Simulation summary

SrRh2SiGe (Fmm2), Fmm2 order
functional: r²SCAN
formation enthalpy: -0.92 eV/atom

Ti8AgPdZn2 (I4/mmm), +0.5% uniaxial strain along [001]
functional: r2SCAN+D3(BJ)-ATM
volume per atom: 16.1 Å³/atom

InSiO3 (P-31m), -3% uniaxial strain along [1-100]
functional: HSE06
avg. transverse strain εT: 0.925 %

CsBiSSe (R3m)
functional: r2SCAN+SOC
formation enthalpy: -0.83 eV/atom

Ir3Fe (Cmcm)
functional: HSE06
theoretical band gap: 0.00 eV

L12 PtCo3
functional: EAM (force field)
shear modulus (VRH average): 54.65 GPa
aggregate Young's modulus Y (VRH): 149.8 GPa
elastic stiffness constant C11: 229.2 GPa
elastic stiffness constant C12: 175.5 GPa
elastic stiffness constant C44: 87.62 GPa
polycrystalline Poisson's ratio ν (Hill average): 0.371

HfTiNi2Ge4 (P4mm)
functional: HISS
bulk elastic modulus: 140 GPa

n = 3 Ruddlesden–Popper Sr4Ti3O10, at 6 GPa
functional: r²SCAN
volume per atom: 12.3 Å³/atom